Simulation summary

Within r²SCAN+rVV10, orthorhombic W3SeS (space group Cmcm, orthorhombic) is found to have a density of states within about 0.4 eV of the Fermi level of 0.689 states/eV per atom. Within r2SCAN, a (010)-oriented surface of monoclinic PbTiO3 (lead titanate) (space group C2/m, monoclinic) (3.8 Å thick) is found to have a surface energy of 0.4 J/m2. Within PBEsol, triclinic InGaSe2Te2 (space group P1, triclinic) is found to have a theoretical band gap of 0.5 eV. the orthorhombic BaCo2Ga5(010) surface (space group Immm, orthorhombic) (6.9 Å thick) was studied in PET-OMat-S (machine-learned potential), where its surface energy equals 0.8 J/m2.